| Formula | Space group | System | Functional | Result |
|---|---|---|---|---|
| LiNiO4Sr2 | I4/mmm | - | r2SCAN+U | cell volume per atom 13 Å³/atom |
| ZnNi2O3 | P-3m1 | start: HSE06 | G0W0 from HSE06 | G₀W₀(HSE06) fundamental gap 4.30 eV; smallest same-spin direct gap from G0W0 on top of HSE06 4.30 eV; CBM spin splitting ΔE_CBM (G₀W₀/HSE06) 0.00 eV; splitting between majority- and minority-spin valence band edges in HSE06-based G0W0 0.00 eV |